DFT results

crystal; symmetry; system; theory; remark; result
YTi2Co3 intermetallic; P4/mmm; lattice fixed to that of YHf2Co3; MS2; -; "spin polarisation near the Fermi level 47.74 %; largest spin moment on one atom 1.315 μB"
La3Mg4Lu intermetallic; P4/mmm; biaxially strained by +0.75% in the (001) plane; r2SCAN meta-GGA; -; strain normal to the (001) plane -0.946 %
SnH3BCl5NSi; P2_1/m; -; HSE06+D3(BJ); -; "calculated smallest direct gap 6.369 eV; hole mass (harmonic mean over directions) 3.035 m_e"
Y3NbO7 (yttrium niobium oxide); Cmcm; under biaxial strain of +2.4% in the (001) plane, other dimensions fixed; PET-OMAD-S (machine-learned potential); -; "energy relative to the unstrained cell 14.47 meV/atom; mean in-plane stress, positive in tension 7.065 GPa"
ordered Sc0.25Ga0.5Al0.25N; Pm; under 2 GPa pressure; r2SCAN+rVV10; -; calculated smallest direct gap 3.242 eV
CsInTlBi intermetallic; R3m; lattice fixed to that of CsLiTlBi; r2SCAN meta-GGA; -; calculated smallest direct gap 0.323 eV
PdGe (palladium germanide); F-43m; -; LAK; doubtful: it includes the strain energy of another functional's geometry; energy of formation 0.05 eV/atom
ReRu3Co2 intermetallic; Amm2; -; mTASK; -; calculated band gap 0.00 eV
Ba2AlTaO6 (barium aluminum tantalum oxide); Fm-3m; -; r2SCAN meta-GGA; -; calculated smallest direct gap 4.083 eV
FePd3Ni4; I4/mmm; -; vdW-DF-cx; -; "density of states within about 0.2 eV of the Fermi level 0.985 states/eV per atom; spin polarisation near the Fermi level -62.65 %; largest spin moment on one atom 3.008 μB"
Rb2CdGeO4; I-4; -; DFT (PBEsol); without LO-TO splitting; top optical phonon 727 cm-1
Mg2HgZnSeTe3; P1; -; HSE06 hybrid DFT; -; "density 5.179 g/cm³; mean distance to the nearest neighbour 2.634 Å; lattice constant a 7.704 Å; lattice constant b 7.721 Å; lattice constant c 8.895 Å"